Simulation summary

At the hybrid DFT (HSE06) level, Bi replacing Sb in Ga4GeSb2Se (I-42m) (1 of 10 replaced) shows a theoretical largest energy gap near the Fermi level of 0.663 eV and a theoretical E_gap (HOMO-LUMO) of 0.663 eV.